Relaxed structures from a DFT study of O on S's site next to O on S's site in MoS2 (P63/mmc); 2H polytype, at the measured lattice

They can include metastable forms, forms that only their symmetry keeps from distorting, and reference structures, such as a clean host or a free molecule. Many lattices were held, and may come from another functional. Learned potentials proposed many of the starting structures, and made any amorphous part.

A supercell with the defect (24 Mo, 2 O and 46 S atoms), relaxed in r2SCAN:
72
Lattice="0 10.9777 0 9.507 -5.4889 0 -3.169 0 -12.324" pbc="T T T"
S 6.277 -1.818 -10.789
S -1.594 0.916 -10.794
S 1.601 0.851 -10.789
S 4.733 0.851 -10.789
S 3.167 3.65 -10.794
S -0.003 3.656 -10.789
S 6.337 3.656 -10.79
S -1.579 6.405 -10.794
S 1.625 6.445 -10.79
S 4.709 6.445 -10.79
S 0.057 9.16 -10.79
O 3.167 -1.832 -10.418
Mo 6.314 -3.651 -9.243
Mo 1.7 -0.988 -9.243
Mo 4.633 -0.988 -9.244
Mo 0.002 1.81 -9.243
Mo 3.166 1.806 -9.243
Mo 6.331 1.81 -9.243
Mo -1.603 4.576 -9.243
Mo 1.593 4.584 -9.243
Mo 4.739 4.584 -9.243
Mo 0.019 7.328 -9.243
Mo 3.166 7.454 -9.243
Mo -1.571 10.064 -9.243
O 3.167 -1.833 -8.068
S 6.276 -1.818 -7.697
S 1.601 0.85 -7.698
S -1.593 0.915 -7.692
S 4.733 0.85 -7.698
S 3.167 3.649 -7.693
S -0.003 3.656 -7.697
S 6.337 3.655 -7.697
S -1.579 6.405 -7.692
S 1.625 6.445 -7.696
S 4.709 6.445 -7.697
S 0.057 9.16 -7.697
S 6.338 -3.653 -4.638
S 1.591 -0.911 -4.633
S 4.749 -0.91 -4.636
S 7.925 -0.908 -4.638
S 0.003 1.836 -4.634
S 3.171 1.835 -4.633
S 6.339 1.836 -4.635
S 1.587 4.582 -4.633
S 4.755 4.582 -4.634
S 7.925 4.58 -4.634
S 0.004 7.326 -4.634
S 3.171 7.331 -4.633
Mo 7.924 -4.566 -3.082
Mo 3.173 -1.822 -3.074
Mo 6.339 -1.822 -3.087
Mo 1.587 0.921 -3.08
Mo 4.756 0.919 -3.081
Mo 7.925 0.92 -3.082
Mo 0.001 3.667 -3.081
Mo 3.171 3.666 -3.08
Mo 6.34 3.666 -3.081
Mo 1.589 6.412 -3.079
Mo 4.756 6.412 -3.081
Mo 0.004 9.156 -3.08
S 6.34 -3.647 -1.529
S 1.586 -0.908 -1.524
S 4.762 -0.91 -1.525
S 7.92 -0.911 -1.529
S 0 1.837 -1.528
S 3.172 1.835 -1.527
S 6.34 1.835 -1.528
S 1.585 4.58 -1.527
S 4.756 4.581 -1.528
S 7.924 4.582 -1.528
S 0.001 7.325 -1.527
S 3.173 7.324 -1.523

A supercell with the defect (24 Mo, 2 O and 46 S atoms), relaxed in HSE06:
72
Lattice="0 10.9777 0 9.507 -5.4889 0 -3.169 0 -12.324" pbc="T T T"
S 6.276 -1.819 -10.772
S 1.599 0.849 -10.772
S 4.733 0.849 -10.772
S -1.595 0.914 -10.779
S 3.166 3.648 -10.778
S -0.004 3.654 -10.772
S 6.336 3.654 -10.773
S -1.58 6.403 -10.779
S 1.625 6.443 -10.773
S 4.707 6.443 -10.773
S 0.056 9.159 -10.772
O 3.167 -1.834 -10.404
Mo 6.314 -3.653 -9.243
Mo 1.703 -0.992 -9.243
Mo 4.629 -0.991 -9.243
Mo 0 1.807 -9.243
Mo 3.166 1.805 -9.243
Mo 6.331 1.807 -9.243
Mo -1.604 4.576 -9.243
Mo 1.594 4.582 -9.243
Mo 4.737 4.582 -9.243
Mo 0.018 7.326 -9.243
Mo 3.165 7.456 -9.243
Mo -1.571 10.064 -9.243
O 3.167 -1.835 -8.082
S 6.276 -1.819 -7.714
S 1.6 0.848 -7.715
S 4.733 0.848 -7.715
S -1.594 0.914 -7.707
S 3.166 3.647 -7.708
S -0.004 3.654 -7.714
S 6.336 3.654 -7.714
S -1.58 6.403 -7.707
S 1.625 6.443 -7.713
S 4.707 6.443 -7.713
S 0.057 9.158 -7.714
S 6.339 -3.651 -4.621
S 1.591 -0.908 -4.616
S 4.751 -0.908 -4.62
S 7.926 -0.906 -4.621
S 0.003 1.838 -4.618
S 3.171 1.837 -4.617
S 6.34 1.837 -4.618
S 1.588 4.584 -4.617
S 4.756 4.583 -4.618
S 7.926 4.582 -4.618
S 0.005 7.328 -4.618
S 3.172 7.332 -4.616
Mo 7.924 -4.565 -3.082
Mo 3.173 -1.821 -3.075
Mo 6.34 -1.821 -3.086
Mo 1.588 0.922 -3.08
Mo 4.757 0.921 -3.081
Mo 7.926 0.922 -3.082
Mo 0.002 3.668 -3.081
Mo 3.172 3.667 -3.08
Mo 6.341 3.667 -3.081
Mo 1.589 6.413 -3.079
Mo 4.757 6.413 -3.081
Mo 0.004 9.157 -3.08
S 6.341 -3.646 -1.545
S 1.587 -0.906 -1.541
S 4.762 -0.908 -1.542
S 7.921 -0.908 -1.545
S 0.001 1.839 -1.544
S 3.172 1.837 -1.543
S 6.341 1.836 -1.544
S 1.586 4.582 -1.544
S 4.756 4.583 -1.544
S 7.925 4.583 -1.544
S 0.002 7.326 -1.544
S 3.173 7.326 -1.54

A supercell with the defect (24 Mo, 2 O and 46 S atoms), relaxed in PBEsol:
72
Lattice="0 10.9777 0 9.507 -5.4889 0 -3.169 0 -12.324" pbc="T T T"
S 6.279 -1.822 -10.785
S 1.596 0.847 -10.784
S 4.734 0.847 -10.784
S -1.596 0.91 -10.792
S 3.165 3.643 -10.791
S -0.005 3.65 -10.787
S 6.335 3.65 -10.787
S -1.581 6.399 -10.792
S 1.622 6.435 -10.786
S 4.707 6.436 -10.786
S 0.051 9.155 -10.785
O 3.165 -1.838 -10.417
Mo 6.313 -3.657 -9.243
Mo 1.698 -0.995 -9.244
Mo 4.631 -0.994 -9.244
Mo -0.001 1.805 -9.244
Mo 3.164 1.802 -9.244
Mo 6.33 1.805 -9.244
Mo -1.604 4.57 -9.244
Mo 1.591 4.577 -9.244
Mo 4.738 4.577 -9.243
Mo 0.016 7.321 -9.244
Mo 3.164 7.449 -9.243
Mo -1.575 10.059 -9.244
O 3.166 -1.838 -8.07
S 6.278 -1.823 -7.702
S 1.596 0.846 -7.703
S 4.734 0.847 -7.703
S -1.596 0.91 -7.695
S -0.005 3.65 -7.701
S 3.165 3.642 -7.696
S 6.335 3.649 -7.7
S -1.581 6.399 -7.695
S 1.622 6.435 -7.701
S 4.707 6.435 -7.701
S 0.052 9.155 -7.702
S 6.339 -3.647 -4.635
S 1.591 -0.903 -4.627
S 4.752 -0.903 -4.631
S 7.927 -0.901 -4.635
S 0.005 1.841 -4.631
S 3.172 1.841 -4.63
S 6.341 1.842 -4.631
S 1.59 4.589 -4.63
S 4.756 4.587 -4.631
S 7.927 4.586 -4.631
S 0.007 7.333 -4.63
S 3.172 7.335 -4.627
Mo 7.926 -4.561 -3.083
Mo 3.174 -1.816 -3.074
Mo 6.342 -1.817 -3.087
Mo 1.589 0.927 -3.078
Mo 4.758 0.926 -3.08
Mo 7.928 0.927 -3.083
Mo 0.004 3.672 -3.082
Mo 3.173 3.671 -3.08
Mo 6.342 3.671 -3.081
Mo 1.591 6.417 -3.078
Mo 4.758 6.417 -3.08
Mo 0.005 9.162 -3.079
S 6.342 -3.643 -1.533
S 1.587 -0.902 -1.526
S 4.763 -0.904 -1.53
S 7.924 -0.904 -1.534
S 0.001 1.843 -1.531
S 3.174 1.841 -1.53
S 6.343 1.84 -1.531
S 1.587 4.585 -1.53
S 4.758 4.586 -1.531
S 7.925 4.588 -1.531
S 0.002 7.33 -1.53
S 3.175 7.33 -1.526

A supercell with the defect (24 Mo, 2 O and 46 S atoms), relaxed in RPBE:
72
Lattice="0 10.9777 0 9.507 -5.4889 0 -3.169 0 -12.324" pbc="T T T"
S 6.28 -1.822 -10.801
S 1.597 0.85 -10.801
S 4.735 0.85 -10.8
S -1.594 0.911 -10.807
S 3.166 3.646 -10.807
S -0.004 3.652 -10.803
S 6.336 3.652 -10.803
S -1.58 6.4 -10.807
S 1.622 6.437 -10.802
S 4.71 6.437 -10.802
S 0.052 9.156 -10.802
O 3.167 -1.836 -10.437
Mo 6.315 -3.656 -9.243
Mo 1.693 -0.99 -9.243
Mo 4.638 -0.989 -9.243
Mo 0 1.807 -9.243
Mo 3.165 1.804 -9.243
Mo 6.331 1.807 -9.243
Mo -1.603 4.571 -9.243
Mo 1.591 4.579 -9.243
Mo 4.74 4.579 -9.243
Mo 0.016 7.322 -9.243
Mo 3.165 7.443 -9.243
Mo -1.573 10.059 -9.243
O 3.167 -1.837 -8.049
S 6.28 -1.822 -7.685
S 1.598 0.849 -7.686
S 4.735 0.849 -7.686
S -1.594 0.911 -7.679
S 3.166 3.645 -7.68
S -0.004 3.651 -7.684
S 6.336 3.651 -7.684
S -1.58 6.4 -7.679
S 1.622 6.437 -7.684
S 4.71 6.437 -7.684
S 0.052 9.156 -7.685
S 6.339 -3.648 -4.65
S 1.592 -0.906 -4.647
S 4.75 -0.906 -4.65
S 7.926 -0.903 -4.649
S 0.003 1.84 -4.647
S 3.172 1.839 -4.647
S 6.34 1.84 -4.647
S 1.587 4.586 -4.646
S 4.756 4.586 -4.647
S 7.925 4.585 -4.647
S 0.005 7.331 -4.647
S 3.172 7.336 -4.647
Mo 7.924 -4.561 -3.081
Mo 3.174 -1.818 -3.076
Mo 6.34 -1.818 -3.086
Mo 1.588 0.925 -3.08
Mo 4.757 0.923 -3.081
Mo 7.926 0.925 -3.081
Mo 0.002 3.671 -3.081
Mo 3.172 3.67 -3.08
Mo 6.341 3.67 -3.081
Mo 1.59 6.416 -3.08
Mo 4.757 6.417 -3.081
Mo 0.005 9.16 -3.081
S 6.34 -3.642 -1.514
S 1.587 -0.904 -1.512
S 4.762 -0.907 -1.511
S 7.92 -0.906 -1.514
S 0.001 1.841 -1.515
S 3.172 1.839 -1.515
S 6.341 1.839 -1.515
S 1.586 4.585 -1.515
S 4.756 4.585 -1.515
S 7.925 4.586 -1.515
S 0.002 7.329 -1.515
S 3.173 7.329 -1.511
